Calculations on the recoil ejection of F from the surface of TiN(100) slab, bare before N was replaced by 3 F at 1.4 per nm² (outward normal impulse on the fluorine atom, bound to the surface via 5 titanium neighbors and recessed 2.01 Å from the highest atom, recoil energy 9.946 eV, one trajectory in a 0.71 nm² cell at 0 K) with r2SCAN molecular dynamics yield an instantaneous restoring force experienced by F at time 50.36 fs of 1.00 eV/Å, an instantaneous restoring force experienced by F at time 60.09 fs of 0.53 eV/Å and an instantaneous restoring force experienced by F at time 72.62 fs of 0.27 eV/Å.

With HISS, we obtain for V_O with added F near the a-HfO₂/a-Al₂O₃ interface (5.0 Å into the a-Al₂O₃ from interface 1) (remark: one site in one model; includes a wider rearrangement of the stack; a lower state of another sort isn't counted; an unsure charge correction; a lower structure may be missing; not checked against measurements) a fluorine binding energy (positive when bound, relative to the free atom) for EF at the top of the valence band of amorphous HfO₂ of 2.56 eV and a dissociation energy for release of a free F atom, EF at midgap of a-HfO₂ of 5.74 eV.

Calculations on the (Ga_Mg + B_Mg) complex in MgO (Fm3̄m) (charge +1, spin 1/2, about Cs symmetry, nucleus: Ga with 6 O at 1.96 to 2.13 Å, part of the defect, 3.47 Å from the atom with the most spin) with DFT-HSE06 (remark: this charge is never the stable one; the isotropic part lacks core polarization) yield a smallest-magnitude principal value of the ⁶⁹Ga hyperfine tensor of 4.46 MHz, a ⁶⁹Ga A-tensor eigenvalue of intermediate magnitude of 4.86 MHz and a principal value of A(⁶⁹Ga) with the greatest magnitude of 5.42 MHz.

Calculations on a Ga atom (bonded to 4 O; 2.58 Å from the defect) at an O vacancy holding one H (charge +1; as H on metal; the missing O was bonded to 3 Ga; nearest metals Ga at 1.7 Å, Ga at 1.8 Å, Ga at 2.6 Å, Ga at 3.3 Å and Ga at 3.4 Å) in Ga-Zn-O in the amorphous phase (Ga:Zn at. ratio 5:1) with DFT-r2SCAN (remark: such values missed their lab check; a learned potential made the glass; includes a lasting rearrangement of the glass) yield a quadrupole interaction constant C_Q of the ⁷¹Ga nucleus of 19.3 MHz and a quadrupole asymmetry parameter η of 0.45.

Calculations on gaseous Co(vtms)(CO)(NO) (name: carbonyl(nitrosyl)(vinyltrimethylsilane)cobalt) with binary-encounter-Bethe (BEB) theory on Hartree-Fock orbitals with an ωB97M-V threshold (remark: not checked against measurements; its ionization threshold is unsure; Hartree-Fock's electronic state differs from DFT's, so it's rougher; spin-contaminated) yield a total electron impact ionisation cross-section at 50 eV of 21.6 Å², a total electron impact ionisation cross-section at 70 eV of 23.7 Å², a total electron impact ionisation cross-section at 100 eV of 23.8 Å², a total electron impact ionisation cross-section at 200 eV of 20.0 Å², a total electron impact ionisation cross-section at 500 eV of 12.3 Å² and a total electron impact ionisation cross-section at 1000 eV of 7.65 Å².

Calculations on a single Na adatom on bare Ge(100), with buckled dimers (p(2×2)) with r2SCAN+rVV10 (remark: this method missed its lab check on barriers; it lies within the top layers, so is no ordinary adatom; may depend on the cell and k-mesh) yield a lowest hopping diffusion barrier of 0.044 eV and an adatom migration barrier for hopping in the second most favourable direction of 0.234 eV.

With ωB97X-D3(BJ), we obtain for the reactant complex of the gas-phase ligand exchange ScBr3 + SiH2Cl2 → ScHBr2 + SiHBrCl2 (singlet) a Sc–Br distance (bond broken in the reaction) of 2.44 Å, a bond order (Mayer) of the Sc–Br bond broken on going from reactants to products of 0.99, a Si–H distance (bond broken in the reaction) of 1.47 Å, a bond order (Mayer) of the Si–H bond broken on going from reactants to products of 0.94, a r_Sc–H (bond formed during the reaction) of 3.31 Å and a Mayer bond order of the Sc–H bond formed in the reaction of 0.00.

With DLPNO-CCSD(T)/CBS//B3LYP-D4 plus ωB97M-V/SMD solvation, we obtain for Si–Si bond breaking by HF attack on Si(SiH₃)(OH)₂-SiH₃ in water (cluster model for Si) (2 additional explicit water molecules, 1 M etchant, associative mechanism) (remark: this method missed its lab check) a relative Gibbs energy of the pre-reactive complex (25 °C, separated reactants as zero) of 22.2 kJ/mol, a ΔG‡(TS1) relative to separated reactants (Si–F formation + 2 H transfers, 25 °C) of 73.2 kJ/mol, a ΔG of the adduct intermediate with respect to the separate reactants at 25 °C of 68.5 kJ/mol, a Gibbs free energy of TS2 (Si–Si cleavage with 2 H transfers) relative to the separated reactants at 25 °C of 92.5 kJ/mol and a Gibbs free energy change from the separated reactants to the product complex at 25 °C of -114.4 kJ/mol.

Calculations on a Cr_Al center in Al₇BN₈ (Cm) (chemically ordered alloy, 4b site, 4 N neighbors, mean bond length 1.90 Å) with DD-RSH-CAM (remark: less sure for a partly filled d or f shell; this method missed its lab check) yield a charge-state transition level (-/2-) referenced to the VBM of 5.20 eV and a charge-state transition level (-/2-) under the CBM of 0.69 eV.

With TASK on r2SCAN+rVV10 geometries, we obtain for 2H-MoS2 (P63/mmc) with Br on 1% of the S sites (3.7×10²⁰ cm⁻³) (bulk layered crystal, periodic array of neutral dopants, at the undoped r2SCAN+rVV10 lattice, site symmetry m, no spin-orbit coupling) (remark: not checked against measurements; another form is close in energy, and other methods may prefer it) a ΔEV on doping (host-core aligned) of -0.006 eV, a remaining spectral weight at the top of the valence band of 99 %, a percentage contribution of bromine to the valence band maximum (VBM) of 0.1 %, an energy of the minority-spin valence band edge relative to the majority-spin edge of 0.013 eV, a ΔE_CBM (doped minus undoped, host cores aligned) of -0.018 eV and a spectral weight PKm(k) of the conduction band edge state of 66 %.

Calculations on La on Hf's site next to Si on Hf's site in HfSiO4 (I41/amd) (charge -1) with DFT-r2SCAN (remark: such values missed their lab check) yield an initial-state O 1s core-level shift ΔEB with respect to the perfect crystal for the atom at 3.1 Å from the defect centre of -0.48 eV, an initial-state O 1s core-level shift ΔEB with respect to the perfect crystal for the atom at 3.2 Å from the defect centre of 0.31 eV, an initial-state O 1s core-level shift ΔEB with respect to the perfect crystal for the atom at 3.4 Å from the defect centre of 0.45 eV, an initial-state O 1s core-level shift ΔEB with respect to the perfect crystal for the atom at 3.5 Å from the defect centre of -0.48 eV, an initial-state O 1s core-level shift ΔEB with respect to the perfect crystal for the atom at 3.6 Å from the defect centre of -1.00 eV and an initial-state O 1s core-level binding-energy shift relative to the perfect crystal (single atom 3.7 Å from the defect center, lower value of the 2 inequivalent sites at that distance) of -1.26 eV.

Calculations on an In atom (bonded to 5 O at 2.07 to 2.26 Å) (the higher in coupling of 2 such) in In-Ga-O in the amorphous phase (In:Ga at. ratio 3:1) (melt-quench model no. 8, without defects) with LAK on r2SCAN geometries (remark: such values missed their lab check, which had only other elements; a learned potential made the glass) yield a ¹¹⁵In nuclear quadrupole coupling constant (C_Q) of 194 MHz.